Simulation summary

## tetragonal Hf2VZn intermetallic (P4/mmm, #123), (110)-oriented surface, film thickness 11.6 Å
GGA-PBEsol results
DOS within ~0.2 eV of EF: 1.272 states/eV per atom

## triclinic molybdenum nitride trichloride (MoNCl3) (P-1, #2), two-dimensional structure, 1-layer-thick film
vdW-DF2 results
calculated VBM–CBM gap: 1.7 eV

## orthorhombic barium calcium cadmium arsenide BaCaCdAs2 (Cmc2_1, #36), (010)-oriented surface, film thickness 8.8 Å
GGA-PBEsol results
surface formation energy: 0.7 J/m²

## trigonal SrSiBi2O8 (P-3, #147)
PET-OMAD-S (machine-learned potential) results
average volume per atom: 14 Å^3/atom

## α-cristobalite SiO2 (P41212)
HISS results
calculated maximum gap around the Fermi energy: 8.387 eV
calculated ε(lowest unoccupied) − ε(highest occupied): 8.387 eV
measured: SiO2 (quartz, P3121): band gap = 9.0 eV (approximate)

## monoclinic CoCu3Al2 intermetallic (C2/m, #12)
GGA-PBEsol results
DOS within ~0.4 eV of EF: 0.579 states/eV per atom
spin polarization ratio near the Fermi energy: -41.02 %
maximum local spin moment: 1.634 Bohr magnetons

## rhombohedral Sc4IrCu2Zn intermetallic (R-3m, #166)
r2SCAN+D3(BJ)-ATM results
formation enthalpy: -0.6 eV/atom

## NiBi4 (P4/nbm), (100) surface, 9.7 Å film
LDA results
remark: doubtful: it includes the strain energy of another functional's geometry
surface formation energy: 0.5 J/m²